Simulation summary

## CH3CHI on Ru(0001) with 1.3 DMBD nm⁻² preadsorbed, 1.59 nm² cell, dmbd: 2,3-dimethylbutadiene
optB88-vdW//rev-vdW-DF2 results
remark: the same calculation in rev-vdW-DF2 missed its lab check on clean surfaces; the clean surface's cell may differ in width
change in adsorption energy relative to the clean surface (positive = weaker binding): 0.05 eV